Simulation summary

r²SCAN+U run on LaMoO3 in Pnma, temperature: 300 (remark: without scattering by spins) finished: lattice thermal conductivity in its best direction at 300 K by the Boltzmann equation in r2SCAN+U = 5.43 W/(m K), mean lattice thermal conductivity with one isotope of each element at 300 K by the Boltzmann equation in r2SCAN+U = 5.31 W/(m K), lattice thermal conductivity along a at 300 K by the Boltzmann equation in r2SCAN+U = 5.30 W/(m K), lattice thermal conductivity along b at 300 K by the Boltzmann equation in r2SCAN+U = 5.05 W/(m K), lattice thermal conductivity along c at 300 K by the Boltzmann equation in r2SCAN+U = 5.43 W/(m K)